PET-OMat-S (machine-learned potential) run on In4GaAs2Sb3 [R3m], under biaxial strain of +1% in the (001) plane finished: energy relative to the unstrained cell = 1.735 meV/atom, mean in-plane stress, positive in tension = 0.876 GPa
MACE-MPA-0 (machine-learned potential) run on klockmannite copper(II) selenide, (0001) in-plane biaxial strain of +3%, no out-of-plane cell relaxation finished: energy relative to the unstrained cell = 18.61 meV/atom, mean in-plane stress, positive in tension = 4.475 GPa
PET-OMAD-S (machine-learned potential) run on Ti4InAlN2 [P-6m2], -1.2% biaxial strain in the (11-20) plane finished: energy relative to the unstrained cell = 3.638 meV/atom, mean in-plane stress, positive in tension = -3.721 GPa
DFT (PBEsol) run on spinel cadmium indate [Fd-3m], under biaxial strain of -1.5% in the (001) plane finished: energy relative to the unstrained cell = 3.137 meV/atom, mean in-plane stress, positive in tension = -2.116 GPa
PET-OMAD-S (machine-learned potential) run on Ga4Al4As7Sb [Pm], uniaxial strain ε = -1% along [001] finished: energy relative to the unstrained cell = 0.805 meV/atom, uniaxial stress, positive in tension = -1.100 GPa
rigid-ion Morse (force field) run on SnSi3O8 [C2], (001) in-plane biaxial strain of -3.6%, no out-of-plane cell relaxation finished: energy relative to the unstrained cell = 4.649 meV/atom, mean in-plane stress, positive in tension = -1.547 GPa
rigid-ion Morse (force field) run on ScZnAlO4 [R3m], under biaxial strain of -0.75% in the (0001) plane finished: energy relative to the unstrained cell = 1.151 meV/atom, mean in-plane stress, positive in tension = -2.346 GPa
Stillinger-Weber (force field) run on CdZnSeTe [P3m1], under biaxial strain of +1% in the (0001) plane finished: energy relative to the unstrained cell = 1.662 meV/atom, mean in-plane stress, positive in tension = 0.947 GPa
DFT (PBEsol) run on Co2NiCu2 [Imm2], (010) in-plane biaxial strain of +1%, no out-of-plane cell relaxation (remark: doubtful) finished: energy relative to the unstrained cell = 2.803 meV/atom
DFT (PBEsol) run on SnGe [P3m1], uniaxial strain ∥ [0001]: -3.6%, transverse dimensions constant (remark: doubtful) finished: energy relative to the unstrained cell = 13.29 meV/atom
DFT (PBE) run on K2SeBr6 [Fm-3m], -2% uniaxial strain along [111] finished: energy relative to the unstrained cell = 0.860 meV/atom, uniaxial stress, positive in tension = -0.359 GPa
optB88-vdW run on LiAgCl2 [R-3m], uniaxial strain ε = -1.6% along [1-100] finished: energy relative to the unstrained cell = 0.468 meV/atom, uniaxial stress, positive in tension = -0.496 GPa